Computed values

According to HISS, an As dangling bond (backed by one As, one Ga and one In) with added F near the interface of Al2O3 on As-terminated In0.5Ga0.5As(001) (1.3 Å into the In0.5Ga0.5As from interface 2, the lower As-terminated (001) face of In0.5Ga0.5As against Al2O3) (remark: one site in one model; shallow levels aren't counted; a lower structure may be missing; the passivant doesn't stay bonded at the defect; the defect moves or rebonds away from this site) has a preferred charge state in the p-type limit (Fermi level at the In₀.₅Ga₀.₅As VBM) of -1 e and a stable charge state at the CBM of In₀.₅Ga₀.₅As of -2 e.